DFT results

Crystal & Symmetry & System & Method & Remark & Result \\
\hline
β-gallia & - & point defect $\mathrm{Pd_{Ga}}$, lowest-energy configuration for each charge state & DD-r2SCAN & the supercell may bias an open shell's anisotropy; not checked against measurements & dΔE_f/dε for (001) in-plane biaxial strain (positive in tension), q = -1, ε$_{F}$ = 0 at the VBM -176 meV/%; dE^f/dε under [100] uniaxial tension, charge state -1, E$_{F}$ = E$_{V}$ -36 meV/% \\
alpha-aluminium oxide & - & point defect $\mathrm{W_{Al}}$, lowest-energy configuration for each charge state & r²SCAN & the supercell may bias an open shell's anisotropy; not checked against measurements & dΔE_f/dε for (001) in-plane biaxial strain (positive in tension), q = +1, ε$_{F}$ = 0 at the VBM -140 meV/%; strain derivative of the defect formation energy for uniaxial stress along [100] (tensile strain positive), charge state +1, E$_{F}$ at the VBM, minimum over defect orientations -49 meV/%; max. dE_f/dε over orientations (uniaxial stress ∥ [100], tensile ε > 0, q = +1, E$_{F}$ = E$_{VBM}$) -49 meV/% \\
anatase (titania) & - & point defect $\mathrm{Ni_{Ti}}$, lowest-energy configuration for each charge state & r²SCAN & the supercell may bias an open shell's anisotropy; not checked against measurements & dΔE_f/dε for (001) in-plane biaxial strain (positive in tension), q = -1, ε$_{F}$ = 0 at the VBM -101 meV/%; dE^f/dε under [100] uniaxial tension, charge state -1, E$_{F}$ = E$_{V}$ -41 meV/% \\
alpha-quartz silicon dioxide & - & point defect $\mathrm{Os_{Si}}$, lowest-energy configuration for each charge state & r²SCAN & the supercell may bias an open shell's anisotropy; not checked against measurements & dΔE_f/dε for (001) in-plane biaxial strain (positive in tension), q = -1, ε$_{F}$ = 0 at the VBM -10 meV/%; strain derivative of the defect formation energy for uniaxial stress along [100] (tensile strain positive), charge state -1, E$_{F}$ at the VBM, minimum over defect orientations -57 meV/%; max. dE_f/dε over orientations (uniaxial stress ∥ [100], tensile ε > 0, q = -1, E$_{F}$ = E$_{VBM}$) 24 meV/% \\
sinoite (disilicon dinitride oxide) & - & point defect $\mathrm{Ni_{Si}}$, lowest-energy configuration for each charge state & r²SCAN & the supercell may bias an open shell's anisotropy; not checked against measurements & dΔE_f/dε for (001) in-plane biaxial strain (positive in tension), q = -1, ε$_{F}$ = 0 at the VBM -149 meV/%; dE^f/dε under [100] uniaxial tension, charge state -1, E$_{F}$ = E$_{V}$ -85 meV/% \\
cubic Y$_2$O$_3$ & Ia-3 & manganese dopant on an yttrium site, minimum-energy configuration at every charge state & r²SCAN & the supercell may bias an open shell's anisotropy; not checked against measurements & dΔE_f/dε for (001) in-plane biaxial strain (positive in tension), q = +1, ε$_{F}$ = 0 at the VBM 166 meV/%; strain derivative of the defect formation energy for uniaxial stress along [110] (tensile strain positive), charge state +1, E$_{F}$ at the VBM, minimum over defect orientations 53 meV/%; max. dE_f/dε over orientations (uniaxial stress ∥ [110], tensile ε > 0, q = +1, E$_{F}$ = E$_{VBM}$) 80 meV/% \\
baddeleyite-type hafnium dioxide & - & point defect $\mathrm{Re_{Hf}}$, lowest-energy configuration for each charge state & DD-r2SCAN & the supercell may bias an open shell's anisotropy; not checked against measurements & dΔE_f/dε for (001) in-plane biaxial strain (positive in tension), q = +1, ε$_{F}$ = 0 at the VBM 104 meV/%; dE^f/dε under [100] uniaxial tension, charge state +1, E$_{F}$ = E$_{V}$ 62 meV/% \\
hexagonal lanthanum(III) oxide & - & point defect $\mathrm{Fe_{La}}$, lowest-energy configuration for each charge state & DD-r2SCAN & the supercell may bias an open shell's anisotropy; not checked against measurements & dΔE_f/dε for (001) in-plane biaxial strain (positive in tension), q = +1, ε$_{F}$ = 0 at the VBM 156 meV/%; strain derivative of the defect formation energy for uniaxial stress along [100] (tensile strain positive), charge state +1, E$_{F}$ at the VBM, minimum over defect orientations 1 meV/%; max. dE_f/dε over orientations (uniaxial stress ∥ [100], tensile ε > 0, q = +1, E$_{F}$ = E$_{VBM}$) 45 meV/% \\
monoclinic indium gallium zinc oxide & P2/m, #10 & $\mathrm{Li_{Zn}}$-$\mathrm{Sn_{In}}$, ordered-cation model, ground-state structure for each q & HSEsol & the pair may not be bound; the supercell may bias an open shell's anisotropy; not checked against measurements & dΔE_f/dε for (001) in-plane biaxial strain (positive in tension), q = +1, ε$_{F}$ = 0 at the VBM 72 meV/%; dE^f/dε under [100] uniaxial tension, charge state +1, E$_{F}$ = E$_{V}$ 16 meV/% \\
ZrSiO4 & I41/amd & La on Zr's site, in its lowest form at each charge & HSE & the supercell may bias an open shell's anisotropy; not checked against measurements & dΔE_f/dε for (001) in-plane biaxial strain (positive in tension), q = +1, ε$_{F}$ = 0 at the VBM -305 meV/%; strain derivative of the defect formation energy for uniaxial stress along [100] (tensile strain positive), charge state +1, E$_{F}$ at the VBM, minimum over defect orientations -151 meV/%; max. dE_f/dε over orientations (uniaxial stress ∥ [100], tensile ε > 0, q = +1, E$_{F}$ = E$_{VBM}$) -141 meV/% \\
cuprite dicopper oxide & - & point defect $\mathrm{H_{i}}$, lowest-energy configuration for each charge state & DD-r2SCAN & the supercell may bias an open shell's anisotropy; not checked against measurements & biaxial strain coefficient of the defect formation energy ((001) plane, tensile positive), lowest value over all orientations, charge state 0 -21 meV/%; (dE_f/dε_∥)_max over orientations, (001) biaxial strain, tension positive, q = 0 29 meV/%; strain sensitivity of the defect formation energy under [110] uniaxial tensile stress, signed minimum over orientations (q = 0) -6 meV/%; maximum ∂E$_{form}$/∂ε over orientations, uniaxial tension along [110] with lateral relaxation, charge state 0 8 meV/% \\
rutile stannic oxide & P4$_{2}$/mnm, #136 & point defect $\mathrm{Mn_{Sn}}$, lowest-energy configuration for each charge state & DD-r2SCAN & the supercell may bias an open shell's anisotropy; not checked against measurements & dΔE_f/dε for (001) in-plane biaxial strain (positive in tension), q = -1, ε$_{F}$ = 0 at the VBM 43 meV/%; dE^f/dε under [100] uniaxial tension, charge state -1, E$_{F}$ = E$_{V}$ 8 meV/% \\